DFT results

monoclinic BiTeS (C2/m, monoclinic)
functional: PBEsol
bulk modulus B_0: 26 GPa

monoclinic Zn₂Pb₃SeSTe₃ (Cm, monoclinic)
functional: PBEsol
harmonic mean of the directional hole effective masses: 0.686 m₀
Hill shear modulus: 10.69 GPa
aggregate Young's modulus Y (VRH): 27.93 GPa
highest Γ-point phonon frequency of the simulation cell: 323.1 cm⁻¹
excess enthalpy over a mechanical mixture of Cm Pb₃Zn₂S₂Te₃ and Cm Pb₃Zn₂Se₂Te₃: -2.722 meV/atom
ν_H: 0.306

Zr3Pd4Bi4 (I-42m)
functional: HISS
calculated band gap: 0.68 eV

trigonal MgGeTeO₆ (P312, trigonal)
functional: r2SCAN
remark: doubtful
harmonic mean of the directional hole effective masses: 3.006 m₀